First-principles data

compound & symmetry & functional & remark & lowest q = 0 optical phonon frequency ν_opt (minus sign if imaginary) [1/cm] \\
\hline
AlTa₂IrCo₈ & No. 8 & PET-OMat-S (machine-learned potential) & - & 87.96 \\
BaNbMnP₂ & No. 119 & SevenNet-0 (machine-learned potential) & - & 68.45 \\
Pb₂SeTe & No. 123 & GGA-PBE & - & -46.31 \\
TiPdSi₂ & No. 26 & SevenNet-l3i5 (machine-learned potential) & doubtful: it relaxed to a cell whose proportions differ from the given one's by over 8% & 69.56 \\